Relaxed structures from a DFT study of Al(CH3CH(CH2)CH3)2F adsorbed on Al-terminated Ni2Al3(10-11)

They can include metastable forms and reference structures, such as a clean host or a free molecule. Learned potentials proposed many of the starting structures, and made any amorphous part.

A slab (Al97C8FH18Ni48), relaxed in rev-vdW-DF2 with the first 80 atoms held:
172
Lattice="14.4624 0 0 -5.5086 13.3723 0 0 0 27.5" pbc="T T F"
Al 3.022 0.398 6
Al 11.372 2.069 6
Al 5.26 3.741 6
Al -0.852 5.412 6
Al 7.498 7.084 6
Al 1.386 8.755 6
Al 9.737 10.427 6
Al 3.625 12.099 6
Al 5.679 1.039 6.108
Al 8.526 1.554 6.054
Al -0.432 2.711 6.108
Al 2.414 3.226 6.054
Al 7.918 4.382 6.108
Al 10.764 4.897 6.054
Al 1.806 6.054 6.108
Al 4.652 6.569 6.054
Al 10.156 7.725 6.108
Al -1.46 8.24 6.054
Al 4.044 9.397 6.108
Al 6.891 9.912 6.054
Al -2.068 11.068 6.108
Al 0.779 11.583 6.054
Al 6.283 12.74 6.108
Al -5.333 13.255 6.054
Ni 1.365 1.507 7.418
Ni 9.716 3.178 7.418
Ni 3.604 4.85 7.418
Ni -2.508 6.521 7.418
Ni 5.842 8.193 7.418
Ni -0.27 9.864 7.418
Ni 8.081 11.536 7.418
Ni 1.969 13.207 7.418
Ni 10.133 0.478 7.528
Ni 4.022 2.149 7.528
Ni 12.372 3.821 7.528
Ni 6.26 5.492 7.528
Ni 0.148 7.164 7.528
Ni 8.498 8.835 7.528
Ni 2.386 10.507 7.528
Ni -3.725 12.178 7.528
Al 5.819 0.945 8.839
Al -0.292 2.617 8.839
Al 8.058 4.288 8.839
Al 1.946 5.96 8.839
Al 10.296 7.631 8.839
Al 4.184 9.303 8.839
Al -1.928 10.974 8.839
Al 6.423 12.646 8.839
Al 2.973 0.43 8.892
Al 8.477 1.587 8.946
Al 11.324 2.102 8.892
Al 2.365 3.258 8.946
Al 5.212 3.773 8.892
Al 10.716 4.929 8.946
Al -0.9 5.445 8.892
Al 4.604 6.601 8.946
Al 7.45 7.116 8.892
Al -1.508 8.273 8.946
Al 1.338 8.788 8.892
Al 6.843 9.944 8.946
Al 9.689 10.459 8.892
Al 0.73 11.616 8.946
Al 3.577 12.131 8.892
Al -5.381 13.287 8.946
Ni 10.275 0.383 10.257
Ni 4.163 2.054 10.257
Ni 12.514 3.726 10.257
Ni 6.402 5.397 10.257
Ni 0.29 7.069 10.257
Ni 8.64 8.74 10.257
Ni 2.529 10.412 10.257
Ni -3.583 12.083 10.257
Ni 12.932 1.025 10.366
Ni 6.82 2.696 10.366
Ni 0.708 4.368 10.366
Ni 9.058 6.04 10.366
Ni 2.946 7.711 10.366
Ni -3.166 9.383 10.366
Ni 5.185 11.054 10.366
Ni -0.927 12.726 10.366
Al 8.607 1.502 11.646
Al 2.489 3.168 11.642
Al 10.84 4.835 11.629
Al 4.743 6.527 11.641
Al -1.372 8.187 11.648
Al 6.968 9.847 11.642
Al -5.251 13.201 11.643
Al 5.793 0.972 11.73
Al -0.322 2.634 11.721
Al 8.018 4.31 11.74
Al 1.917 5.981 11.714
Al 10.281 7.64 11.705
Al 4.161 9.32 11.716
Al -1.953 10.992 11.721
Al 0.861 11.53 11.651
Al 6.401 12.663 11.714
Al 2.938 0.454 11.781
Al 11.292 2.119 11.777
Al 5.158 3.794 11.752
Al -0.938 5.468 11.77
Al 7.428 7.136 11.825
Al 1.304 8.814 11.78
Al 9.653 10.484 11.781
Al 3.54 12.157 11.774
Ni 13.116 0.901 13.209
Ni 7.019 2.586 13.245
Ni 0.883 4.251 13.197
Ni 9.235 5.9 13.198
Ni 3.125 7.593 13.201
Ni -2.987 9.258 13.212
Ni 5.357 10.942 13.187
Ni -0.752 12.614 13.213
Ni 1.285 1.566 13.286
Ni 9.644 3.22 13.262
Ni 3.513 4.914 13.253
Ni -2.579 6.578 13.261
Ni 5.761 8.246 13.261
Ni -0.353 9.924 13.285
Ni 7.998 11.591 13.273
Ni 1.885 13.255 13.277
Al 8.811 1.354 14.425
Al 2.692 3.062 14.427
Al 5.29 3.763 14.43
Al 11.066 4.701 14.38
Al 4.928 6.393 14.433
Al -1.191 8.063 14.438
Al 7.131 9.739 14.434
Al 1.031 11.413 14.447
Al -5.047 13.06 14.423
Al 3.051 0.405 14.498
Al 5.624 1.098 14.495
Al 11.393 2.046 14.494
Al -0.504 2.765 14.479
Al -0.819 5.415 14.48
Al 1.752 6.097 14.479
Al 10.094 7.738 14.459
Al 1.417 8.751 14.492
Al 4.015 9.421 14.486
Al 9.733 10.385 14.492
Al -2.156 11.12 14.479
Al 3.635 12.065 14.485
Al 6.215 12.775 14.478
Al 7.957 4.377 14.593
Al 7.514 7.087 14.595
F 8.141 4.379 16.434
H 4.538 6.7 16.518
H 10.427 7.13 16.585
Al 7.562 6.061 17.079
H 10.528 4.713 17.259
H 12.135 5.491 17.377
H 5.938 8.477 17.525
C 4.673 6.697 17.642
H 5.489 4.692 17.726
C 10.457 6.864 17.684
C 11.112 5.488 17.785
H 4.207 8.834 17.76
H 3.052 5.256 17.871
H 2.513 6.96 17.902
H -2.113 7.94 17.915
C 5.807 5.724 17.971
C 5.016 8.135 18.027
C 3.318 6.271 18.208
C 9.016 6.847 18.197
H -3.566 8.938 18.201
C -3.132 7.936 18.339
H 8.677 7.886 18.38
H 11.175 5.177 18.841
H 5.964 5.735 19.068
H 5.181 8.207 19.114
H 8.995 6.353 19.189
H 3.356 6.258 19.309
H -3.047 7.749 19.422

A slab (Al97C8FH18Ni48), relaxed in rev-vdW-DF2 with the first 80 atoms held:
172
Lattice="14.4624 0 0 -5.5086 13.3723 0 0 0 27.5" pbc="T T F"
Al 3.022 0.398 6
Al 11.372 2.069 6
Al 5.26 3.741 6
Al -0.852 5.412 6
Al 7.498 7.084 6
Al 1.386 8.755 6
Al 9.737 10.427 6
Al 3.625 12.099 6
Al 5.679 1.039 6.108
Al 8.526 1.554 6.054
Al -0.432 2.711 6.108
Al 2.414 3.226 6.054
Al 7.918 4.382 6.108
Al 10.764 4.897 6.054
Al 1.806 6.054 6.108
Al 4.652 6.569 6.054
Al 10.156 7.725 6.108
Al -1.46 8.24 6.054
Al 4.044 9.397 6.108
Al 6.891 9.912 6.054
Al -2.068 11.068 6.108
Al 0.779 11.583 6.054
Al 6.283 12.74 6.108
Al -5.333 13.255 6.054
Ni 1.365 1.507 7.418
Ni 9.716 3.178 7.418
Ni 3.604 4.85 7.418
Ni -2.508 6.521 7.418
Ni 5.842 8.193 7.418
Ni -0.27 9.864 7.418
Ni 8.081 11.536 7.418
Ni 1.969 13.207 7.418
Ni 10.133 0.478 7.528
Ni 4.022 2.149 7.528
Ni 12.372 3.821 7.528
Ni 6.26 5.492 7.528
Ni 0.148 7.164 7.528
Ni 8.498 8.835 7.528
Ni 2.386 10.507 7.528
Ni -3.725 12.178 7.528
Al 5.819 0.945 8.839
Al -0.292 2.617 8.839
Al 8.058 4.288 8.839
Al 1.946 5.96 8.839
Al 10.296 7.631 8.839
Al 4.184 9.303 8.839
Al -1.928 10.974 8.839
Al 6.423 12.646 8.839
Al 2.973 0.43 8.892
Al 8.477 1.587 8.946
Al 11.324 2.102 8.892
Al 2.365 3.258 8.946
Al 5.212 3.773 8.892
Al 10.716 4.929 8.946
Al -0.9 5.445 8.892
Al 4.604 6.601 8.946
Al 7.45 7.116 8.892
Al -1.508 8.273 8.946
Al 1.338 8.788 8.892
Al 6.843 9.944 8.946
Al 9.689 10.459 8.892
Al 0.73 11.616 8.946
Al 3.577 12.131 8.892
Al -5.381 13.287 8.946
Ni 10.275 0.383 10.257
Ni 4.163 2.054 10.257
Ni 12.514 3.726 10.257
Ni 6.402 5.397 10.257
Ni 0.29 7.069 10.257
Ni 8.64 8.74 10.257
Ni 2.529 10.412 10.257
Ni -3.583 12.083 10.257
Ni 12.932 1.025 10.366
Ni 6.82 2.696 10.366
Ni 0.708 4.368 10.366
Ni 9.058 6.04 10.366
Ni 2.946 7.711 10.366
Ni -3.166 9.383 10.366
Ni 5.185 11.054 10.366
Ni -0.927 12.726 10.366
Al 4.736 6.528 11.638
Al 6.978 9.854 11.646
Al -5.263 13.198 11.641
Al 2.915 0.451 11.744
Al 8.593 1.49 11.656
Al -0.328 2.638 11.721
Al 2.494 3.172 11.653
Al 8.024 4.304 11.732
Al 10.842 4.836 11.652
Al 1.919 5.98 11.703
Al 10.271 7.647 11.722
Al -1.376 8.194 11.651
Al 4.144 9.333 11.736
Al -1.943 10.987 11.717
Al 0.875 11.527 11.689
Al 3.537 12.166 11.741
Al 6.396 12.662 11.715
Al 5.75 0.99 11.795
Al 11.281 2.12 11.782
Al 5.171 3.821 11.756
Al -0.939 5.472 11.779
Al 7.42 7.137 11.78
Al 1.294 8.814 11.77
Al 9.659 10.483 11.787
Ni 13.104 0.901 13.206
Ni 6.987 2.576 13.213
Ni 0.872 4.262 13.201
Ni 9.235 5.915 13.208
Ni 3.129 7.599 13.192
Ni -2.987 9.26 13.207
Ni 5.37 10.925 13.186
Ni -0.757 12.616 13.187
Ni 1.273 1.573 13.263
Ni 9.623 3.216 13.299
Ni 3.502 4.928 13.251
Ni -2.586 6.58 13.291
Ni 5.773 8.239 13.281
Ni -0.333 9.955 13.32
Ni 7.998 11.594 13.285
Ni 1.876 13.227 13.27
Al 3.093 0.466 14.427
Al 2.64 3.091 14.444
Al 5.229 3.689 14.448
Al 11.022 4.712 14.437
Al 1.709 6.147 14.449
Al 4.927 6.366 14.417
Al -1.145 8.065 14.422
Al 7.152 9.738 14.44
Al 3.592 12.013 14.403
Al -5.024 13.069 14.409
Al 8.76 1.343 14.459
Al 11.376 2.04 14.494
Al -0.497 2.744 14.486
Al 7.831 4.415 14.494
Al -0.845 5.392 14.494
Al 7.522 7.063 14.495
Al 10.096 7.765 14.485
Al 1.462 8.839 14.461
Al 4.039 9.405 14.523
Al 9.751 10.408 14.504
Al -2.166 11.147 14.452
Al 6.181 12.78 14.465
Al 5.734 1.046 14.69
Al 0.9 11.519 14.677
F 0.729 11.759 16.491
H 2.617 0.636 16.672
H 8.491 1.183 16.672
Al 5.678 0.077 17.156
H 3.211 12.191 17.495
H 4.771 13.059 17.541
H -1.846 11.961 17.704
C 2.756 0.553 17.782
C 8.533 0.981 17.787
H 3.925 2.4 17.803
H -4.293 12.387 17.907
H 10.352 2.187 17.958
C -1.569 12.985 18.025
C 3.756 13.025 17.967
H 0.588 0.679 18.086
H 2.181 2.644 18.081
H 8.838 3.102 18.201
C 1.433 0.01 18.326
C 7.092 0.901 18.297
C 3.03 1.969 18.284
C 9.336 2.137 18.385
H 6.703 1.925 18.468
H 3.846 12.793 19.042
H -1.392 12.911 19.117
H 7.09 0.417 19.294
H 3.203 1.966 19.373
H -4.028 13.28 19.423
H 9.431 2.008 19.475

A slab (Al97C8FH18Ni48), relaxed in rev-vdW-DF2 with the first 80 atoms held:
172
Lattice="14.4624 0 0 -5.5086 13.3723 0 0 0 27.5" pbc="T T F"
Al 3.022 0.398 6
Al 11.372 2.069 6
Al 5.26 3.741 6
Al -0.852 5.412 6
Al 7.498 7.084 6
Al 1.386 8.755 6
Al 9.737 10.427 6
Al 3.625 12.099 6
Al 5.679 1.039 6.107
Al 8.526 1.554 6.054
Al -0.432 2.711 6.107
Al 2.414 3.226 6.054
Al 7.918 4.382 6.107
Al 10.764 4.897 6.054
Al 1.806 6.054 6.107
Al 4.652 6.569 6.054
Al 10.156 7.725 6.107
Al -1.46 8.24 6.054
Al 4.044 9.397 6.107
Al 6.891 9.912 6.054
Al -2.068 11.068 6.107
Al 0.779 11.583 6.054
Al 6.283 12.74 6.107
Al -5.333 13.255 6.054
Ni 1.365 1.507 7.418
Ni 9.716 3.178 7.418
Ni 3.604 4.85 7.418
Ni -2.508 6.521 7.418
Ni 5.842 8.193 7.418
Ni -0.27 9.864 7.418
Ni 8.081 11.536 7.418
Ni 1.969 13.207 7.418
Ni 10.133 0.478 7.528
Ni 4.022 2.149 7.528
Ni 12.372 3.821 7.528
Ni 6.26 5.492 7.528
Ni 0.148 7.164 7.528
Ni 8.498 8.835 7.528
Ni 2.386 10.507 7.528
Ni -3.725 12.178 7.528
Al 5.819 0.945 8.839
Al -0.292 2.617 8.839
Al 8.058 4.288 8.839
Al 1.946 5.96 8.839
Al 10.296 7.631 8.839
Al 4.184 9.303 8.839
Al -1.928 10.974 8.839
Al 6.423 12.646 8.839
Al 2.973 0.43 8.892
Al 8.477 1.587 8.946
Al 11.324 2.102 8.892
Al 2.365 3.258 8.946
Al 5.212 3.773 8.892
Al 10.716 4.929 8.946
Al -0.9 5.445 8.892
Al 4.604 6.601 8.946
Al 7.45 7.116 8.892
Al -1.508 8.273 8.946
Al 1.338 8.788 8.892
Al 6.843 9.944 8.946
Al 9.689 10.459 8.892
Al 0.73 11.616 8.946
Al 3.577 12.131 8.892
Al -5.381 13.287 8.946
Ni 10.275 0.383 10.257
Ni 4.163 2.054 10.257
Ni 12.514 3.726 10.257
Ni 6.402 5.397 10.257
Ni 0.29 7.069 10.257
Ni 8.64 8.74 10.257
Ni 2.529 10.412 10.257
Ni -3.583 12.083 10.257
Ni 12.932 1.025 10.366
Ni 6.82 2.696 10.366
Ni 0.708 4.368 10.366
Ni 9.058 6.04 10.366
Ni 2.946 7.711 10.366
Ni -3.166 9.383 10.366
Ni 5.185 11.054 10.366
Ni -0.927 12.726 10.366
Al 10.854 4.839 11.638
Al -1.378 8.19 11.646
Al 0.862 11.526 11.643
Al -5.253 13.204 11.64
Al 5.789 0.964 11.725
Al 8.603 1.496 11.652
Al -0.328 2.633 11.72
Al 2.506 3.176 11.66
Al 8.035 4.298 11.702
Al 1.931 5.973 11.723
Al 4.741 6.503 11.681
Al 10.264 7.664 11.721
Al 4.175 9.308 11.694
Al 6.975 9.852 11.65
Al -1.949 10.986 11.71
Al 6.397 12.667 11.722
Al 2.939 0.453 11.781
Al 11.289 2.121 11.774
Al 5.174 3.797 11.798
Al -0.937 5.476 11.767
Al 7.409 7.139 11.78
Al 1.3 8.813 11.781
Al 9.655 10.487 11.781
Al 3.542 12.151 11.777
Ni 9.233 5.931 13.136
Ni 13.12 0.899 13.216
Ni 6.973 2.589 13.241
Ni 0.849 4.256 13.163
Ni 3.108 7.603 13.202
Ni -2.996 9.264 13.21
Ni 5.358 10.948 13.186
Ni -0.75 12.598 13.191
Ni 1.284 1.565 13.273
Ni 9.648 3.228 13.261
Ni 3.553 4.922 13.344
Ni -2.594 6.576 13.264
Ni 5.745 8.238 13.282
Ni -0.366 9.924 13.284
Ni 8 11.59 13.28
Ni 1.901 13.254 13.267
Al 8.779 1.396 14.444
Al 7.9 4.442 14.426
Al 10.989 4.745 14.438
Al -1.209 8.059 14.433
Al 3.945 9.477 14.422
Al 7.11 9.747 14.438
Al 1.059 11.396 14.429
Al -5.002 13.04 14.41
Al 3.091 0.465 14.497
Al 5.665 1.023 14.496
Al 11.4 2.07 14.488
Al -0.481 2.744 14.494
Al 2.589 3.109 14.456
Al -0.862 5.383 14.478
Al 1.713 6.082 14.473
Al 7.524 7.075 14.49
Al 10.105 7.724 14.506
Al 1.379 8.729 14.496
Al 9.719 10.361 14.496
Al -2.183 11.153 14.454
Al 3.66 12.113 14.497
Al 6.229 12.783 14.489
Al 5.226 3.679 14.58
Al 4.797 6.514 14.602
F 5.422 3.925 16.464
Al 6.404 5.491 16.594
H 3.635 6.438 16.55
H 4.621 8.763 16.557
H 9.236 4.561 16.933
C 4.65 6.647 16.958
H 7.572 2.696 17.241
C 4.689 8.1 17.455
H 6.866 8.325 17.502
H 9.204 2.228 17.796
H 4.616 5.971 17.845
H 2.533 8.199 17.793
C 8.805 4.372 17.945
C 8.358 2.909 17.985
C 7.625 5.341 18.151
C 5.992 8.473 18.158
C 3.471 8.418 18.326
H 8.021 6.353 18.353
H 5.977 9.53 18.465
H 3.457 9.48 18.617
H 10.785 3.942 18.771
H 10.3 5.654 18.89
H 7.942 2.662 18.977
C 9.933 4.617 18.951
H 7.061 5.047 19.059
H 6.14 7.862 19.063
H 3.488 7.811 19.247
H 9.576 4.447 19.98

A slab (Al97C8FH18Ni48), relaxed in rev-vdW-DF2 with the first 80 atoms held:
172
Lattice="14.4624 0 0 -5.5086 13.3723 0 0 0 27.5" pbc="T T F"
Al 3.022 0.398 6
Al 11.372 2.069 6
Al 5.26 3.741 6
Al -0.852 5.412 6
Al 7.498 7.084 6
Al 1.386 8.755 6
Al 9.737 10.427 6
Al 3.625 12.099 6
Al 5.679 1.039 6.107
Al 8.526 1.554 6.054
Al -0.432 2.711 6.107
Al 2.414 3.226 6.054
Al 7.918 4.382 6.107
Al 10.764 4.897 6.054
Al 1.806 6.054 6.107
Al 4.652 6.569 6.054
Al 10.156 7.725 6.107
Al -1.46 8.24 6.054
Al 4.044 9.397 6.107
Al 6.891 9.912 6.054
Al -2.068 11.068 6.107
Al 0.779 11.583 6.054
Al 6.283 12.74 6.107
Al -5.333 13.255 6.054
Ni 1.365 1.507 7.418
Ni 9.716 3.178 7.418
Ni 3.604 4.85 7.418
Ni -2.508 6.521 7.418
Ni 5.842 8.193 7.418
Ni -0.27 9.864 7.418
Ni 8.081 11.536 7.418
Ni 1.969 13.207 7.418
Ni 10.133 0.478 7.528
Ni 4.022 2.149 7.528
Ni 12.372 3.821 7.528
Ni 6.26 5.492 7.528
Ni 0.148 7.164 7.528
Ni 8.498 8.835 7.528
Ni 2.386 10.507 7.528
Ni -3.725 12.178 7.528
Al 5.819 0.945 8.839
Al -0.292 2.617 8.839
Al 8.058 4.288 8.839
Al 1.946 5.96 8.839
Al 10.296 7.631 8.839
Al 4.184 9.303 8.839
Al -1.928 10.974 8.839
Al 6.423 12.646 8.839
Al 2.973 0.43 8.892
Al 8.477 1.587 8.946
Al 11.324 2.102 8.892
Al 2.365 3.258 8.946
Al 5.212 3.773 8.892
Al 10.716 4.929 8.946
Al -0.9 5.445 8.892
Al 4.604 6.601 8.946
Al 7.45 7.116 8.892
Al -1.508 8.273 8.946
Al 1.338 8.788 8.892
Al 6.843 9.944 8.946
Al 9.689 10.459 8.892
Al 0.73 11.616 8.946
Al 3.577 12.131 8.892
Al -5.381 13.287 8.946
Ni 10.275 0.383 10.257
Ni 4.163 2.054 10.257
Ni 12.514 3.726 10.257
Ni 6.402 5.397 10.257
Ni 0.29 7.069 10.257
Ni 8.64 8.74 10.257
Ni 2.529 10.412 10.257
Ni -3.583 12.083 10.257
Ni 12.932 1.025 10.366
Ni 6.82 2.696 10.366
Ni 0.708 4.368 10.366
Ni 9.058 6.04 10.366
Ni 2.946 7.711 10.366
Ni -3.166 9.383 10.366
Ni 5.185 11.054 10.366
Ni -0.927 12.726 10.366
Al 2.499 3.167 11.648
Al 4.721 6.508 11.637
Al -5.254 13.212 11.643
Al 5.79 0.964 11.727
Al 8.61 1.502 11.652
Al -0.321 2.635 11.72
Al 8.037 4.306 11.718
Al 10.854 4.861 11.653
Al 1.907 5.986 11.732
Al -1.373 8.17 11.686
Al 4.156 9.32 11.706
Al 6.975 9.857 11.659
Al -1.943 10.98 11.709
Al 0.855 11.524 11.653
Al 6.392 12.671 11.719
Al 2.937 0.449 11.785
Al 11.287 2.133 11.777
Al 5.181 3.795 11.782
Al -0.94 5.465 11.758
Al 7.39 7.134 11.752
Al 10.224 7.679 11.798
Al 1.296 8.82 11.766
Al 9.65 10.506 11.751
Al 3.538 12.155 11.778
Ni 13.117 0.909 13.219
Ni 6.999 2.576 13.207
Ni 0.891 4.25 13.181
Ni 9.231 5.925 13.2
Ni 3.125 7.584 13.198
Ni -3.004 9.262 13.189
Ni 5.347 10.943 13.201
Ni -0.75 12.607 13.209
Ni 1.278 1.559 13.288
Ni 9.64 3.248 13.296
Ni 3.531 4.9 13.283
Ni -2.558 6.594 13.262
Ni 5.738 8.259 13.255
Ni -0.377 9.897 13.307
Ni 7.983 11.597 13.263
Ni 1.885 13.255 13.288
Al 8.798 1.382 14.435
Al 2.651 3.065 14.446
Al -0.799 5.464 14.437
Al 4.968 6.378 14.41
Al 7.552 7.152 14.438
Al 9.687 10.309 14.432
Al -2.201 11.137 14.435
Al 1.048 11.368 14.428
Al -5.02 13.017 14.411
Al 3.055 0.411 14.5
Al 5.634 1.069 14.498
Al 11.4 2.082 14.483
Al -0.502 2.79 14.477
Al 5.271 3.707 14.497
Al 7.827 4.463 14.461
Al 11.036 4.763 14.457
Al 1.78 6.065 14.515
Al 1.349 8.672 14.454
Al 3.933 9.446 14.455
Al 7.09 9.768 14.465
Al 3.639 12.092 14.493
Al 6.214 12.792 14.478
Al 10.188 7.64 14.703
Al -1.34 8.159 14.65
F -1.619 8.338 16.445
H 10.772 4.934 16.588
Al 11.126 7.947 17.157
H -4.19 10.377 17.337
H 8.771 6.052 17.554
H 8.62 4.276 17.651
C 10.683 5.007 17.718
H 10.687 2.822 17.887
H -2.038 11.573 17.857
H 12.303 3.572 17.983
C 9.193 5.145 18.017
H -1.904 6.037 18.063
C 10.502 9.59 18.088
C 11.475 6.243 18.152
H -1.171 10.047 18.154
C 11.246 3.696 18.264
H 9.513 9.311 18.508
C -1.802 10.814 18.625
H 9.033 5.217 19.106
H 11.291 6.411 19.232
C -3.098 10.226 19.194
H -4.171 12.117 19.255
H 11.185 3.689 19.364
H -1.208 11.309 19.409
H -2.823 9.441 19.926
C -3.876 11.311 19.949
H 9.667 10.903 20.397
H -3.273 11.761 20.753
